formula & symmetry & theory & excess of the smallest direct bandgap over the fundamental bandgap at the DD-r2SCANH level [eV] \\
\hline
AgScS2 & R3m & DD-r2SCANH with spin-orbit coupling & 0.82 \\
RhOF & Pmn21 & DD-r2SCANH with spin-orbit coupling & 0.09 \\